{"compound": "Ta₂SnPtSe₈", "space_group": "No. 156", "system": "neutral Ta vacancy (V_Ta) (site 1 of 2), 36-atom cell, from the pure elements", "method": "rev-vdW-DF2", "formation energy [eV]": 3.0}
{"compound": "Pt₂WGe₃", "space_group": "No. 26", "system": "neutral Pt-on-Ge antisite defect (Pt_Ge) (next to 2 Pt and 4 W), 24-atom cell, from the pure elements", "method": "r2SCAN", "formation energy [eV]": 1.4}
{"compound": "Ca2PtPd3Al4", "space_group": "P-4m2", "system": "neutral Al vacancy (site 3 of 3), 30-atom cell, from the pure elements", "method": "HSE06", "remark": "doubtful: it includes the strain energy of another functional's geometry", "formation energy [eV]": 1.7}
{"compound": "V₂Nb₃TaC₃", "space_group": "No. 156", "system": "neutral Nb-on-Ta antisite defect (Nb_Ta), 36-atom cell, from the pure elements", "method": "r2SCAN+SOC", "remark": "doubtful: it includes the strain energy of another functional's geometry", "formation energy [eV]": 0.2}
{"compound": "Al₄Ti₂Sc", "space_group": "No. 139", "system": "neutral Ti-on-Sc antisite defect (Ti_Sc), 28-atom cell, from the pure elements", "method": "PET-MAD-S 1.6 (machine-learned potential)", "formation energy [eV]": 0.7}
{"compound": "AlGa₃P₃As", "space_group": "No. 25", "system": "neutral Ga-on-As antisite defect (Ga_As) (next to 4 Al), 32-atom cell, from the pure elements", "method": "SOGGA", "remark": "doubtful: it includes the strain energy of another functional's geometry", "formation energy [eV]": 2.7}
{"compound": "In₅CuPd₆", "space_group": "No. 12", "system": "neutral In vacancy (V_In) (site 1 of 3), 24-atom cell, from the pure elements", "method": "BEEF-vdW", "remark": "doubtful: it includes the strain energy of another functional's geometry", "formation energy [eV]": 1.1}
{"compound": "Bi₄Sn₂In₅", "space_group": "No. 10", "system": "neutral In vacancy (V_In) (site 2 of 3), 33-atom cell, from the pure elements", "method": "PBEsol", "remark": "doubtful", "formation energy [eV]": 0.3}
{"compound": "CdPbSrO₂Cl₂", "space_group": "No. 8", "system": "neutral Cd vacancy (V_Cd), 28-atom cell, from the pure elements", "method": "HSE06", "remark": "doubtful: it includes the strain energy of another functional's geometry", "formation energy [eV]": 4.6}
{"compound": "CoPbO6At", "space_group": "P312", "system": "neutral F interstitial, 27-atom cell, from the pure elements", "method": "r2SCAN", "formation energy [eV]": -0.6}
{"compound": "VTiSi₄", "space_group": "No. 12", "system": "neutral Ti vacancy (Vac_Ti), 36-atom cell, from the pure elements", "method": "PET-OMAD-S (machine-learned potential)", "formation energy [eV]": 2.6}
{"compound": "TiPt2Al", "space_group": "P4/mmm", "system": "neutral Ti vacancy, 32-atom cell, from the pure elements", "method": "MACE-MPA-0 (machine-learned potential)", "formation energy [eV]": 1.9}
{"compound": "Cu₄NiZr", "space_group": "No. 216", "system": "neutral Ni-on-Cu antisite defect (Ni_Cu), 24-atom cell, from the pure elements", "method": "r2SCAN", "formation energy [eV]": -0.2}
{"compound": "Ta₂ScLuO₈", "space_group": "No. 5", "system": "neutral Ta vacancy (V_Ta) (site 1 of 2), 24-atom cell, from the pure elements", "method": "r2SCAN", "formation energy [eV]": 17.7}
{"compound": "InGa6AlP8", "space_group": "P1", "system": "neutral Al-on-Ga antisite (site 5 of 6), 32-atom cell, from the pure elements", "method": "r2SCAN", "formation energy [eV]": -0.1}
{"compound": "BiCu₄P₁₀", "space_group": "No. 160", "system": "neutral P vacancy (V_P) (site 2 of 4), 30-atom cell, from the pure elements", "method": "PBEsol", "formation energy [eV]": 2.3}